Calculated properties

formula  symmetry  functional  remark  result
K3CeSc3Se8 (potassium cerium scandium selenide)  R-3m  r2SCAN + SOC  -  r²SCAN bandgap including SOC 0.88 eV
LaY4Bi5 intermetallic  Immm  r2SCAN+rVV10  -  lightness in the CIE L*a*b* color space 70; a* (CIELAB colour) 0.00; yellowness (b*) 0.00; C* 0.00
Ba2Pd3Zn intermetallic  Pmm2  r2SCAN meta-GGA  -  rigidity modulus 19.2 GPa; Young's modulus E 51.3 GPa; Poisson ratio (ν) 0.34; mass per unit volume 6.96 g/cc; bulk modulus −V(∂P/∂V) 50.9 GPa; universal elastic anisotropy (A_U) 0.28
Na8SnSi6O18  R-3m  r2SCAN meta-GGA  -  O 2p orbital occupancy per atom 5.2; centre of gravity of the occupied O 2p states with respect to the top of the valence band -2.24 eV
Ca3EuTi4O12 (calcium europium titanium oxide)  Pm  r2SCAN meta-GGA  -  Eu 5d orbital occupancy per atom 1.0; E_F-referenced center of mass of the occupied Eu 5d partial DOS -5.38 eV; Eu 4f orbital occupancy per atom 6.6; E_F-referenced center of mass of the occupied Eu 4f partial DOS -0.29 eV; Ti 3d orbital occupancy per atom 2.0; E_F-referenced center of mass of the occupied Ti 3d partial DOS -5.83 eV
SnBi intermetallic  Fmmm  r2SCAN+rVV10  -  Sn 5s orbital occupancy per atom 1.6; E_F-referenced center of mass of the occupied Sn 5s partial DOS -6.91 eV; Sn 5p orbital occupancy per atom 2.4; E_F-referenced center of mass of the occupied Sn 5p partial DOS -3.03 eV; Bi 6s orbital occupancy per atom 1.9; E_F-referenced center of mass of the occupied Bi 6s partial DOS -10.87 eV
MgAg6Al5 intermetallic  Cmmm  r2SCAN meta-GGA  metallic, and in good metals electrons carry most of the heat  bulk/shear modulus ratio 4.93; longitudinal wave velocity 4.22 km/s; shear sound velocity 1.69 km/s; average speed of sound 1.91 km/s; Debye temperature (Θ_D) 223 K; κ_min 0.65 W m-1 K-1
HfTi2Pd9 intermetallic  P4/mmm  r2SCAN meta-GGA  -  closest Pd–Pd contact distance 2.75 angstrom; shortest Ti–Pd bond length 2.75 angstrom; shortest Hf–Pd bond length 2.78 angstrom
HfGeTe3  Pnma  HSE06 hybrid DFT  -  calculated electronic band gap 0.55 eV
Ni15O16 (nickel oxide)  R-3m  r2SCAN+U  -  hull distance 89 meV per atom; mass per unit volume 6.40 g/cc
Cs3AuI2  Immm  HSE06 hybrid DFT  -  calculated direct gap E_g^dir 3.95 eV; calculated band gap in the presence of spin-orbit coupling 3.76 eV; calculated minimum direct band gap with spin-orbit coupling 3.88 eV
EuCdBi2 intermetallic  I4/mmm  r2SCAN+rVV10  -  orbital-resolved DOS at E_F for Eu 5d (eV⁻¹ per Eu atom) 0.16; orbital-resolved DOS at E_F for Eu 4f (eV⁻¹ per Eu atom) 0.85; orbital-resolved DOS at E_F for Cd 4d (eV⁻¹ per Cd atom) 0.005; orbital-resolved DOS at E_F for Bi 6s (eV⁻¹ per Bi atom) 0.017; orbital-resolved DOS at E_F for Bi 6p (eV⁻¹ per Bi atom) 0.28